Formula & Symmetry & System & Theory & Remark & Electron work function [eV] \\
\hline
CuZn3Ga & Cmcm & (100) surface, 4.3 Å film & r²SCAN+D3(BJ)-ATM & - & 4.55 \\
PtIn$_5$ (110) surface & I4/mcm, no. 140 & 3.5 Å thin film & PBEsol & - & 4.03 \\
HfTi$_7$N$_4$ (010) surface & Imm2, no. 44 & 10.4 Å thin film & PBEsol & - & 3.62 \\
LuHCl & R$\bar{3}$m, no. 166 & nanosheet, number of layers: 1 & vdW-DF-cx & - & 3.20 \\
Ru2CoCuAl4 & P4mm & (110) surface, 10.5 Å film & PBEsol & - & 4.85 \\
Sr$_4$S$_3$ (10$\bar{1}$1) surface & R$\bar{3}$m, no. 166 & 3.6 Å thin film & rev-vdW-DF2 & - & 2.62 \\
Ti2Rh6B & Fm-3m & (111) surface, 18.0 Å film & BLYP & - & 4.61 \\
Ta8Cr & I4/mmm & (110) surface, 13.8 Å film & HSE06 & - & 4.98 \\
MgGa (11$\bar{2}$0) surface & P$\bar{6}$m2, no. 187 & 7.9 Å thin film & r²SCAN & - & 3.12 \\
Mn$_5$Ir (10$\bar{1}$0) surface & P$\bar{6}$2m, no. 189 & 7.6 Å thin film & LDA & - & 4.23 \\
W$_3$Si$_4$ (100) surface & I4/mmm, no. 139 & 7.9 Å thin film & BLYP & - & 3.97 \\
ScPt$_2$Zn (100) surface & I$\bar{4}$m2, no. 119 & 7.6 Å thin film & r²SCAN & - & 4.24 \\
TaCo$_2$B$_4$ (100) surface & Immm, no. 71 & 7.6 Å thin film & BEEF-vdW & - & 5.38 \\
Fe$_2$Ir$_5$Ni$_2$ & - & (001) surface slab, ~11 Å thick, indexed on the ordered crystal's axes, outermost Fe replaced by Cu & vdW-DF-C09 & - & 5.11 \\
Nb$_3$Pd & - & (010) surface slab, ~9 Å thick ({110} of the parent cubic lattice) & rev-vdW-DF2 & - & 4.72 \\
MgBi2Te4 & - & Sn substituting for Bi in a sheet, 1 in 8 & HSE06 & doubtful & 5.32 \\